Computed values

PBEsol ΔSCF on r2SCAN geometries run on zinc-blende ZnSe (space group F4̄3m), Sc_{Zn}, charge +1, atom: Zn with 4 Se at 2.43 to 2.50 Å, 4.1 Å from the defect (remark: such values missed their lab check, which had only other elements) finished: Zn 2p core-level binding energy shift from the defect-free crystal = 0.36 eV
harmonic transition-state theory on r2SCAN+rVV10//rev-vdW-DF2 run on ALD surface step H₂* + Br* → HBr* + H* on Mo(321) with 7.2 nm⁻² of preadsorbed Br, surface cell area 1.11 nm² (remark: the same calculation in rev-vdW-DF2 missed its lab check on clean surfaces' barriers; the barrier may be too high, as the path starts above the reactants' lowest state; the layer rearranges into a higher form than its reference, and a lower one may exist; only an estimate, as no saddle converged) finished: log10 of the forward reaction rate per site in s⁻¹ at unit coverages and 200 °C = -15.8, log10 of the forward reaction rate per site in s⁻¹ at unit coverages and 300 °C = -10.8, log10 of the forward reaction rate per site in s⁻¹ at unit coverages and 400 °C = -7.2, log10 of the reverse rate coefficient in s⁻¹ per surface site at 300 °C, for unit coverages of the reacting species = -3.6
r2SCAN run on amorphous 1:3:6 indium-gallium-zinc oxide, O atom (bonded to 2 In and 2 Zn; 3.20 Å from the defect) at an O vacancy (charge +2; the missing O was bonded to 1 Ga and 3 Zn; nearest metals Zn at 1.7 Å, Ga at 2.3 Å, Ga at 2.6 Å, Zn at 2.8 Å and Zn at 2.8 Å) (remark: such values missed their lab check; a learned potential made the glass; includes a lasting rearrangement of the glass) finished: oxygen-17 quadrupolar coupling C_Q = 1.87 MHz, EFG asymmetry parameter η = 0.77
HSE06 on r2SCAN+rVV10 geometries run on polar orthorhombic (Pca21) Hf0.5Zr0.5O2 with Lu on 6.25% of the cation sites and compensating vacancies on 1.56% of the O sites, (111) film at 0% biaxial strain, one quasi-random Hf15Zr15Lu2O63 cell, uniform polarization reversal with oxygen crossing the cation planes, through Pbcm finished: computed band-gap energy (at the transition state) = 4.82 eV
binary-encounter-Bethe (BEB) theory on G0W0 levels//ωB97X-D3(BJ) run on gaseous ClO2F, name: fluorodioxochlorine (remark: not checked against measurements) finished: ⟨σ_ion v⟩ for Maxwellian electrons at kT_e = 2 eV = 3e-17 m³/s, ⟨σ_ion v⟩ for Maxwellian electrons at kT_e = 3 eV = 4.2e-16 m³/s, ⟨σ_ion v⟩ for Maxwellian electrons at kT_e = 5 eV = 4.2e-15 m³/s, ⟨σ_ion v⟩ for Maxwellian electrons at kT_e = 10 eV = 3.1e-14 m³/s
TASK run on interstitial hydrogen close to the interface of a HfO₂/SiO₂ bilayer on (001)-oriented Si₀.₇₅Ge₀.₂₅ biaxially strained to the Si lattice constant, 0.6 Å into the Si0.75Ge0.25 from interface 1, the upper (001) face of Si0.75Ge0.25 against SiO2, bonded to 2 Si at charge +1, bonded to 1 Si at charge -1 (remark: one site in one model; a metastable level in HSE06; the same calculation in HSE06 missed its lab check) finished: Et − Ev (+1/0), Si₀.₇₅Ge₀.₂₅ = 0.53 eV
r2SCAN with semicore states run on amorphous In-Ga-Zn oxide (In:Ga:Zn = 1:4:1), Ga atom (bonded to 5 O at 1.90 to 1.98 Å), defect-free, quenched sample 3 (remark: such values missed their lab check; a learned potential made the glass) finished: ⁷¹Ga C_Q = 16.8 MHz
r2SCAN+rVV10 run on short-circuited TiN(111)/Pca2_1-Hf₀.₅Zr₀.₅O₂(001)/TiN(111) heterostructure with each electrode terminated by its Ti plane, 8 cation planes thick, ordered alloy, rock-salt TiN strained to fit the film, abrupt single-domain model, polarization counted from cubic fluorite, with Ru in place of the metal of the electrode's first plane at its top interface, polarized away from the top interface, at the interface that the polarization points away from (remark: not checked against measurements; the film became distorted at an interface; the film reconstructed here) finished: areal density of contacts between oxygen in the film and ruthenium in the electrode = 22.7 per nm², minimum O(film)–Ru(electrode) interatomic distance d_min = 2.15 Å, mean interfacial bond length between film O and electrode Ru = 2.26 Å, areal density of contacts between zirconium in the film and ruthenium in the electrode = 11.4 per nm², minimum Zr(film)–Ru(electrode) interatomic distance d_min = 2.71 Å, mean interfacial bond length between film Zr and electrode Ru = 3.30 Å
PBEsol run on hydroxylated m-HfO₂(1̄11) (2.3 terminal OH and 2.3 μ-OH per nm²), band of the bend of OH bonded to two Hf (the 4th highest in wavenumber of 4 such; one mode per cell) at the reacting site after the step O-H* + SiCl4 → O-SiCl3* + HCl, cell area 1.3 nm² (remark: not checked against measurements; the product may have lower forms; rough, from few k-points) finished: IR intensity per cell summed over both in-plane directions = 210 km/mol
r2SCAN run on amorphous In-Ga-Zn oxide (In:Ga:Zn = 3:2:1), O atom (bonded to 3 In; 2.06 Å from the defect) at interstitial H (charge -1; as a hydroxyl; nearest metals Ga at 2.3 Å, Ga at 2.6 Å, Zn at 2.6 Å, Ga at 2.7 Å and In at 2.9 Å) (remark: not checked against measurements; a learned potential made the glass; it may ionize in a larger cell; metals trap two of the electrons, and in HSE06 such forms are almost never as stable as charge +1; without the cell's charged background, about 0.2 eV higher per unit of positive charge; with the core hole its sign may differ) finished: initial-state contribution to the O 1s binding energy shift from the average over O atoms in the defect-free film = 0.07 eV, O 1s BE shift (initial state only, same atom, defective minus pristine) = 0.25 eV
binary-encounter-Bethe (BEB) theory on G0W0 levels//ωB97X-D3(BJ) run on gaseous IrCp(CO)(PH3), name: carbonyl(cyclopentadienyl)(phosphine)iridium (remark: not checked against measurements) finished: total electron-impact ionization cross section at 8 eV = 0.365 Å², total electron-impact ionization cross section at 10 eV = 1.63 Å², total electron-impact ionization cross section at 12 eV = 3.41 Å², total electron-impact ionization cross section at 15 eV = 6.48 Å², total electron-impact ionization cross section at 20 eV = 12.4 Å², total electron-impact ionization cross section at 30 eV = 20.7 Å²
PBEsol on HSE06 geometries run on baddeleyite (zirconia), Al_{Zr}-Al_{Zr}, charge -1, spin 1/2, about C1 symmetry, nucleus: Zr with 7 O at 2.03 to 2.33 Å, 2.22 Å from the atom with the most spin (remark: this charge is never the stable one) finished: ⁹¹Zr quadrupole coupling constant CQ = 33.2 MHz, Voronoi atomic spin population ρ = -0.005 electrons
ωB97M-V/SMD//B3LYP-D4 with no outer waters run on Ni(C₂H₈N₂)₃²⁺ (aq), octahedral, triplet, ligand bound by 6 amine N; ligand, in any protonation state: ethylenediamine finished: Wiberg bond index between Ni and the amine N of the ligand = 0.19
r2SCAN+rVV10 run on bare TiN(100), reaction H2O → OH* + H* (dissociative adsorption), 1.16 nm² cell (remark: not checked against measurements) finished: energy of reaction from isolated reactants to product, at the best site identified = -1.14 eV
rev-vdW-DF2 run on the reaction CH3OH* → CH2OH* + H* on Ru(0001) precovered with 1.3 dmpd per nm², 1.59 nm² cell, dmpd: 2,4-dimethylpentadienyl (remark: this method missed its lab check on clean surfaces' barriers) finished: transition-state energy relative to the adsorbed reactant = 0.68 eV, reverse activation barrier from the separately adsorbed products = 0.89 eV
rev-vdW-DF2 run on otherwise H-covered Ge(110), band of the wag of H bonded to B and Ge (mixed with the rock of BH2 bonded to two Ge; twist of BH2 bonded to two Ge; one mode per cell) at the reacting site after the step B2H6(g) → BH3* + BH3(g) (at two bonded surface atoms (bare Ge and bare Ge)), 1.4 nm² cell (remark: not checked against measurements; the product may have lower forms) finished: IR intensity per cell with the field normal to the surface = 0.2 km/mol
HSE06 on r2SCAN geometries run on In₂O₃ in the amorphous state, In atom (bonded to 6 O; 3.68 Å from the defect) at interstitial H (charge +1; as a hydroxyl; nearest metals In at 2.4 Å, In at 2.7 Å, In at 2.7 Å, In at 2.8 Å and In at 2.8 Å) (remark: such values missed their lab check, which had only other elements; a learned potential made the glass) finished: indium-115 quadrupolar coupling C_Q = 160 MHz
HSE06 run on cubic yttrium oxide (space group Ia3̄), Cu_{Y}, Y site with 6 O ligands, mean bond length 2.28 Å, net spin moment 2 μB when the charge is 0 and 1 μB when it is -1, metastable geometry at charge 0 finished: acceptor ionization energy (0/-1) = 1.18 eV, E_CBM - E(0/-1) = 4.48 eV
r2SCAN+rVV10 on rescaled PBEsol geometries run on cobalt (space group Fm3̄m), Cu solute atom at the (111) surface, Cu substituting for a surface-layer Co atom at the foot of the close-packed B-type step (triangular microfacet) on unreconstructed vicinal (332), terrace width 11.3 Å, one Cu per 7.3 Å of step finished: local magnetic moment on Cu = 0.0 μ_B
HISS run on gallium vacancy in the vicinity of the interface between a pseudomorphic In₀.₅Ga₀.₅As layer and InP(001), depth 2.3 Å in In₀.₅Ga₀.₅As from interface 1, 4 As nearest neighbours (remark: one site in one model; a metastable level in HSE06; the defect moves or rebonds away from this site; not converged with the cell's size; the same calculation in HSE06 missed its lab check) finished: Et − Ev (-1/-2), In₀.₅Ga₀.₅As = 0.17 eV
r2SCAN run on α-gallium nitride, V_{Ga}-B_{Ga}, lowest-energy configuration for each charge state (remark: not checked against measurements) finished: relaxation volume in charge state -2 with the Fermi level at the valence band maximum = -10.0 Å³, relaxation volume in charge state -2 with the Fermi level at the conduction band minimum = -21.4 Å³, sensitivity of the defect formation energy to biaxial tensile strain in the (001) plane, charge state -2, electron chemical potential at the VBM = 223 meV/%, strain derivative of the defect formation energy for uniaxial stress along [100] (tensile strain positive), charge state -2, EF at the VBM, minimum over defect orientations = 42 meV/%, max ∂E_form/∂ε for [100] uniaxial stress, tension positive, maximum taken over orientations, charge state q = -2, εF = VBM = 99 meV/%
r2SCAN run on monoclinic gallium oxide, N_{O}-Mg_{Ga}, charge +3, at a 6-fold site of Ga and a 3-fold site of O, C1 symmetry, local vibrational mode: the 2nd highest of 2, an asymmetric O-N-O stretch (remark: its lab check passed, but had no case like this) finished: change in harmonic vibrational frequency on ¹⁵N labelling of the ¹⁴N atom of the defect = -20.2 cm-1
r2SCAN molecular dynamics run on aluminum (111) (clean starting surface, added chlorine coverage 14.5 nm⁻²), recoil ejection of Cl from the surface, kick along the outward normal to the Cl atom, which has 1 Cl-Al bond to the surface and is outermost, 0.83 nm² cell at 0 K, one trajectory after a recoil of 4.307 eV, the departing fragment being the kicked atoms with any ligands that hung on them, less any that have broken away finished: kinetic energy associated with the fragment's normal velocity at 10.69 fs = 3.57 eV, kinetic energy associated with the fragment's normal velocity at 23.99 fs = 2.19 eV, kinetic energy associated with the fragment's normal velocity at 41.52 fs = 0.79 eV, kinetic energy associated with the fragment's normal velocity at 165.02 fs = 0.26 eV, kinetic energy associated with the fragment's normal velocity at 212.95 fs = 0.88 eV, kinetic energy associated with the fragment's normal velocity at 229.14 fs = 1.54 eV
PBEsol on HSE06 geometries run on zinc-blende GaAs (space group F-43m), Zn on Ga's site next to a vacancy of As, charge -1, spin 1/2, about Cs symmetry, nucleus: Ga with 3 As at 2.49 Å, with the most spin (remark: this charge is never the stable one; the isotropic part lacks core polarization) finished: Fermi contact term for ⁶⁹Ga = 1830 MHz, b(⁶⁹Ga) (axial hf term, A∥ = a + 2b) = 53.8 MHz